Simulation summary

[DFT (r2SCAN)] tetragonal Ti₄Mn₂InSn(001) slab [P-4m2]: surface energy = 1.52 J/m²
[r²SCAN+rVV10] Bi2ZrO5 [Pnma]: density = 8.48 g/cc, atomization energy per atom = 5.38 eV atom⁻¹
[DFT (r2SCAN)] tetragonal Ta₂ReSi(111) slab [P4₂/nbc]: E_vac − EF = 4.40 eV
[r²SCAN+rVV10] monoclinic Ir₂WO₇ [Pc]: enthalpy of formation = -1.44 eV atom⁻¹